A surface Ga atom (bonded to 4 O, and to Cl of the adsorbate; 1.8 Å below the adsorbate-free surface's top heavy atom) beside intact adsorbed SiHCl3 on clean surface of InGaZnO4 in the amorphous phase (surface coverage 0.86 nm⁻²) was studied in r2SCAN ΔSCF on r2SCAN+rVV10 geometries (remark: its lab check passed, but had no case like this; one small patch, and a learned potential made the glass; partly dissociated, with a bond stretched by over 18%; its calibration, in a metal, may not carry over; at best metastable, as a reacted form is lower), where its core-level Ga 2p3/2 binding energy (from the vacuum level of the adsorbate-free surface, calibrated to one measured line) equals 1123.12 eV.
Within HSE06 ΔSCF on r2SCAN+rVV10 geometries, a surface Ga atom (bonded to H and 3 N; level with the surface's top heavy atom; one of 9 alike) of GaN(0001), with H on three in four of the top Ga atoms (remark: its lab check passed, but had no case like this; the slab has an unscreened polarization field; its calibration, in a metal, may not carry over) is found to have a core-level Ga 2p3/2 binding energy (from the vacuum level, calibrated to one measured line) of 1122.51 eV.
Within PBEsol ΔSCF on r2SCAN+rVV10 geometries, a surface Ga atom (bonded to 6 O; 3.2 Å below the surface's top heavy atom; one of 4 alike) of hydroxylated β-Ga2O3(010), with 5.8 terminal OH and 5.8 bridging OH per nm² (remark: its lab check passed, but had no case like this; its calibration, in a metal, may not carry over) is found to have a core-level Ga 2p3/2 binding energy (from the vacuum level, calibrated to one measured line) of 1122.24 eV.